r²SCAN+rVV10 gives Cs3SeI in No. 62 a weight loss as iodine in the first decomposition step of 21.0 %.